Calculated properties

pristine CoSi₂(111) terminated by a complete Si–Co–Si triple layer, surface Co atom (bonded to 7 Si, and to P of the adsorbate; 0.2 Å below the adsorbate-free surface's top heavy atom) beside intact adsorbed PCl3, coverage 0.91 per nm² | r²SCAN ΔSCF on r²SCAN+rVV10 geometries (remark: its lab check passed, but had no case like this; at best metastable, as a reacted form is lower) | core-level Co 2p3/2 binding-energy shift (relative to the substrate's own line) 0.20 eV | initial-state part of the Co 2p3/2 shift (relative to the substrate's own line) 0.38 eV | final-state (screening) part of the Co 2p3/2 shift (relative to the substrate's own line) -0.18 eV
4H polytype of SiC (P6₃mc) in which sulfur occupies 1.56% of the carbon sites (7.6×10²⁰ dopants per cm³), periodic array of neutral dopants, site beside 4 Si (hexagonal), at the undoped r2SCAN lattice, site symmetry m, no spin-orbit coupling | r2SCAN meta-GGA (remark: not checked against measurements; another form is close in energy, and other methods may prefer it) | shift of the valence band edge on doping (aligned at the host's cores) -0.028 eV | spectral weight kept by the valence band edge 97 % | share of the valence band edge on S 1.3 % | shift of the conduction band edge on doping (aligned at the host's cores) -0.041 eV | spectral weight kept by the conduction band edge 75 % | share of the conduction band edge on S 1.8 %
O-vacancy defect with NH added, near the a-SiO₂/a-InGaZnO₄ heterointerface, 1.6 Å into the amorphous SiO2 from interface 1 | HISS (remark: one site in one model; not checked against measurements) | passivation reaction energy (negative if exothermic) exchanging atoms with N2 molecules and H2 molecules (Fermi level at mid-gap of amorphous InGaZnO4) 0.27 eV | passivation reaction energy (negative if exothermic) from NH3, releasing H2 (Fermi level at mid-gap of amorphous InGaZnO4) 1.49 eV
Si–B scission in SiH₂(OH)–BH₃⁻ by NH₂O⁻ in aqueous solution (cluster model for boron-doped Si), 3 further explicit waters, etchant at 1 mol/L, direct path with no adduct | ωB97M-V/C-PCM//B3LYP-D4 (remark: this method missed its lab check; the change with temperature is unreliable; continuum solvation is poor at so high a charge) | log10 of the Eyring rate per bond in s⁻¹ (80 °C, 1 mol/L of etchant) -8.1
aqueous cleavage of the Si-H bond of Si(CH3)3-H (a cluster model of hydrogen-rich SiC or SiCO) by water, 3 further explicit waters, in pure water, direct path with no adduct | r²SCAN-D4/SMD//B3LYP-D4 (remark: this method missed its lab check; the change with temperature is unreliable) | log10 of the Eyring rate per bond in s⁻¹ (80 °C, in pure water) -10.8 | log10 of the Eyring rate per bond in s⁻¹ (160 °C, in pure water) -7.5
(111) face of bare iridium, ordered monolayer of the carboxylic acid C7H5F9O2 (R-COOH → RCOO* + ½ H2, R = 1H,1H,2H,2H-perfluorohexyl), 2.62 molecules per nm², 1 per cell | r²SCAN+rVV10 on rev-vdW-DF2 geometries (remark: not checked against measurements; a thicker slab probably binds a little more strongly) | reaction energy per molecule (from the uncoated surface and the gas, negative if favourable) -1.42 eV
amorphous In-Zn oxide (In:Zn = 2:1), O atom (bonded to 3 In and 1 Zn; 2.77 Å from the defect) at an O vacancy (charge +2; the missing O was bonded to 4 In; nearest metals In at 2.4 Å, In at 2.5 Å, In at 2.5 Å, In at 2.7 Å and Zn at 3.5 Å) | r2SCAN meta-GGA (remark: such values missed their lab check; a learned potential made the glass) | quadrupole coupling C_Q of ¹⁷O -3.19 MHz | field-gradient asymmetry η 0.80
β-Si₃N₄ (0001) surface without adsorbates, surface Si atom (bonded to 3 N, and to N of the adsorbate; 0.2 Å below the adsorbate-free surface's top heavy atom; one of 3 alike) beside intact adsorbed Zr(NEtMe)4, coverage 0.67 per nm² | r²SCAN on r²SCAN+rVV10 geometries (remark: the surface is metastable, as it has a lower form; partly dissociated, with a bond stretched by over 18%) | Bader charge of Si (ground state) 3.05 e | Bader charge of Si (with the core hole, counting its charge) 2.94 e | range of the initial-state Si 2p3/2 shifts over the like atoms (highest less lowest) 0.06 eV
amorphous In-Ga oxide (In:Ga = 3:1), O atom (bonded to 4 In; 3.21 Å from the defect) at interstitial H (charge -1; as H on metal; nearest metals In at 1.7 Å, In at 2.1 Å, In at 2.9 Å, Ga at 3.0 Å and In at 3.6 Å) | r2SCAN meta-GGA (remark: such values missed their lab check; a learned potential made the glass; usually not the lowest form at this charge; includes a lasting rearrangement of the glass) | quadrupole coupling C_Q of ¹⁷O -2.10 MHz | field-gradient asymmetry η 0.38
Eu-doped polar orthorhombic HfO₂ (Pca2₁) with Eu on 12.5% of cation sites and charge-compensating vacancies on 3.12% of O sites, stress-free, one quasi-random Hf28Eu4O62 cell, uniform polarization reversal with oxygen crossing the cation planes, through Pbcm | HSE06 on r²SCAN+rVV10 geometries (remark: 4f levels left out) | calculated band gap (at the transition state) 4.83 eV
CuAu-ordered GaAlAs₂ (P4̄m2, #115), Pd incorporated on the Al sublattice, an ordered alloy | HSE06 hybrid DFT | highest stable charge 1 e | lowest stable charge -2 e
Nd-doped polar orthorhombic ZrO₂ (Pca2₁) with Nd on 6.25% of cation sites and charge-compensating vacancies on 1.56% of O sites, (001) film at 0% biaxial strain, one quasi-random Zr30Nd2O63 cell, uniform polarization reversal through the tetragonal structure | DFT-LDA (remark: the same calculation in r2SCAN+rVV10 missed its lab check; real films switch at far lower fields) | intrinsic coercive field from the path's steepest slope (forward) 7.6 MV/cm | intrinsic coercive field from the path's steepest slope (backward) 4.6 MV/cm
InGaZnO₄ (P2/m, #10), complex of Mg incorporated on the Zn sublattice and W incorporated on the In sublattice, Ga and Zn ordered in rows, charge +2, spin 1/2, on the In site with 6 O at a mean 2.19 Å, about C1 symmetry, nucleus: W with 6 O at 1.92 to 2.04 Å, part of the defect and with the most spin | DD-PBE0 on HSE06 geometries (remark: transition-metal guests' couplings missed their lab check; sensitive to the k-mesh; the orbital term is left out, and may be large; the isotropic part lacks core polarization) | axial ¹⁸³W hyperfine coupling b (A∥ = a + 2b) -33.4 MHz
α-quartz SiO2(0001) with 9.7 geminal silanols per nm², etch step (*O)SiF3 + PF3(g) → *OPF2 + SiF4(g) (PF3 breaking the last Si-O back bond; once the site has reacted with 1 HF), 1.44 nm² cell | HSE06-D3(BJ)//r²SCAN+rVV10 (remark: not checked against measurements; a better way to the gas may need less) | desorption energy of the gaseous product 0.27 eV
the gas-phase protolysis SiH2I2 + HBr → SiH2BrI + HI | CCSD(T)//ωB97X-D3(BJ) | reaction enthalpy at 298 K -8.7 kJ/mol
LiRh₃ (Imm2, #44) | DFT (PBEsol) (remark: not checked against measurements) | ballistic conductance per area (across the (001) plane) 1.02 ×10¹⁵ S/m² | ballistic conductance per area (across the (100) plane) 1.38 ×10¹⁵ S/m² | ballistic conductance per area (across the (010) plane) 0.827 ×10¹⁵ S/m² | ballistic conductance per area (across the (110) plane) 1.36 ×10¹⁵ S/m² | ballistic conductance per area (across the (101) plane) 1.30 ×10¹⁵ S/m² | ballistic conductance per area (across the (011) plane) 1.02 ×10¹⁵ S/m²
amorphous indium gallium zinc oxide with an atomic ratio of In:Ga:Zn = 2:1:2, O atom (bonded to 1 In and 2 Ga at 1.84 to 2.05 Å), defect-free, quenched sample 6 | r2SCAN meta-GGA (remark: such values missed their lab check; a learned potential made the glass; the sign means little, as η is near 1) | quadrupole coupling C_Q of ¹⁷O 4.08 MHz | field-gradient asymmetry η 0.99
initially bare amorphous Al2O3, after replacing 5.4 O per nm² by 2 Cl each, reaction O(surface) + 2 HCl(g) → 2 Cl(surface) + H2O(g), 1.11 nm² cell | rev-vdW-DF2//r²SCAN+rVV10 (remark: not checked against measurements; a rebuilt layer, which a real surface needn't reach; one patch of a glass that a learned potential made) | mean reaction energy (from 2.7 per nm² up to this coverage) -0.22 eV
amorphous Ga₂O₃ (a-Ga₂O₃), O atom (neighbours Ga at 1.87 Å (which has 5 O), Ga at 1.90 Å (4 O), Ga at 1.93 Å (5 O)), defect-free, quenched sample 8, 1 eV broadening, energy scale calibrated to ZnO's measured peak | r²SCAN with a full core hole (remark: such values missed their lab check; a learned potential made the glass) | peak energy of the O K-edge absorption (5th of 5 peaks) 545.9 eV
amorphous gallium-zinc oxide (1:5 Ga:Zn), Zn atom (bonded to 5 O; to 4 O without the defect; 3.57 Å from the defect) at an O vacancy (charge +2; the missing O was bonded to 1 Ga and 2 Zn; nearest metals Ga at 1.8 Å, Zn at 2.1 Å, Zn at 2.5 Å, Zn at 3.2 Å and Zn at 3.6 Å) | HSE06 on r²SCAN geometries (remark: such values missed their lab check; a learned potential made the glass) | quadrupole coupling C_Q of ⁶⁷Zn -24.5 MHz
initial complex [Zr(N(CH₃)₂)4, H] of the gas-phase abstraction channel giving Zr(CH₃NCH₂)(N(CH₃)₂)3 + H₂, doublet | ωB97X-D3(BJ) | entropy at 298 K and 1 bar relative to the separated reactants -113.0 J/(mol K) | Zr-H distance (additional bond between the two reactants) 2.00 Å | Zr-H Mayer bond order (additional bond between the two reactants) 0.62 | N-H distance (additional bond between the two reactants) 1.92 Å | N-H Mayer bond order (additional bond between the two reactants) 0.20 | total Hirshfeld charge on the first reactant's atoms 0.09 e
reaction SiCl* → Cl* + Si* on Si-terminated tetragonal WSi2(112) precovered with 12.1 O per nm², 1.24 nm² cell | rev-vdW-DF2 (remark: this method missed its lab check on clean surfaces' barriers; the barrier may be far too high, as the path may not begin at the reactant's lowest pose; the saddle has no imaginary mode on a rigid slab; the surface itself rearranges; the layer rearranges into a higher form than its reference, and a lower one may exist; may include a further rebuilding of the surface) | energy of the transition state less that on the clean surface, both relative to the gas 0.74 eV
SiC (F4̄3m, #216), substitutional Mg on the Si site at the Si-core 90° Shockley partial, Burgers vector 1/6⟨112⟩, line along ⟨110⟩, glide plane (111), core structure: glide set, with the double-period reconstruction, one defect per 12.3 Å of line | r2SCAN meta-GGA (remark: this method missed its lab check in Si) | binding energy to the dislocation (positive if they attract, Fermi level 0.52 eV above the valence band) 3.01 eV | binding energy to the dislocation (positive if they attract, Fermi level 1.72 eV above the valence band) 1.27 eV
amorphous indium gallium zinc oxide with an atomic ratio of In:Ga:Zn = 2:1:3, O atom (of a hydroxyl; neighbours Zn at 2.05 Å (which has 4 O), In at 2.20 Å (6 O), In at 2.50 Å (6 O); H at 0.970 Å; 0.97 Å from the defect) at interstitial H (charge +1; as a hydroxyl; nearest metals Zn at 2.4 Å, In at 2.5 Å, Zn at 2.7 Å, In at 2.7 Å and Ga at 3.0 Å) | r²SCAN with a full core hole (remark: such values missed their lab check; a learned potential made the glass; includes a lasting rearrangement of the glass) | shift of the onset of the O K-edge absorption (relative to the same atom without the defect) 1.55 eV | shift of the centroid of the O K-edge absorption (relative to the same atom without the defect) 0.62 eV
BCl₃/amorphous HfO₂ adsorption system with a bare substrate, coverage 0.84 per nm², reacted: split into BCl2 (on Hf and O) and Cl (on Hf), 1 B-Cl bond opened | RPBE-D3//r²SCAN+rVV10 (remark: not checked against measurements; one small patch, and a learned potential made the glass; other products may be lower) | reactive adsorption energy from the gas (negative if exothermic) -2.71 eV
wurtzite BeO (P6₃mc, #186), complex of B incorporated on the Be sublattice and the H interstitial, charge 0, Cs symmetry, local vibrational mode: the highest of 3, mainly a stretch of B-H | PBEsol at r²SCAN's lattice | harmonic wavenumber 2861 cm-1
rutile (TiO₂), Co incorporated on the Ti sublattice, net spin 2 μB at charge +1 and 1 μB at charge 0 | r2SCAN meta-GGA (remark: one charge is never the lowest (negative U); the same atoms are lower as another defect; one charge would lose its carrier to a band; depends on the cell's size; such energies were too low in their lab check) | vertical emission energy if radiative (electron capture at charge +1) 1.64 eV
encounter complex in the gas-phase protolytic reaction of Rh(CH₃O)₂Cl with CH₃OH yielding Rh(CH₃O)₃ and HCl, singlet | PBE0-D3(BJ)//ωB97X-D3(BJ) (remark: not checked against measurements) | enthalpy at 298 K relative to the separated reactants -53.9 kJ/mol
conversion of adsorbed H₂O to adsorbed OH plus adsorbed hydrogen on Ru(101̄5) covered beforehand by 1.2 DMPD per nm², 1.69 nm² cell, dmpd: 2,4-dimethylpentadienyl | harmonic transition-state theory on rev-vdW-DF2 (remark: this method missed its lab check on clean surfaces' barriers) | log10 of the forward rate constant in s⁻¹ (200 °C) 8.3 | log10 of the forward rate constant in s⁻¹ (300 °C) 9.0 | log10 of the forward rate constant in s⁻¹ (400 °C) 9.6 | log10 of the backward rate constant in s⁻¹ (300 °C, per site at unit coverages) 2.0
Ge solute at the Σ9(221)[11̄0] STGB in fcc Rh, one solute atom per 0.87 nm² | r2SCAN meta-GGA (remark: not checked against measurements; the host has moments that may be an artifact) | free-surface segregation energy from a substitutional site in bulk Rh (negative if bound) (solute at its most stable site on either fracture surface) -1.41 eV
fcc Ni, Cᵢ migration, path: the lowest for long-range travel | RPBE | migration barrier 1.60 eV
a shorted capacitor of wurtzite Al0.67Sc0.33N (0001) between Ni(111) electrodes, 8 cation planes thick, ordered alloy with zigzag chains of the rarer cation, fcc Ni strained to fit the film, abrupt single-domain model | PBEsol on r²SCAN+rVV10 geometries (remark: not checked against measurements) | out-of-plane electric field in the film (negative if it opposes the polarization) 0.6 MV/cm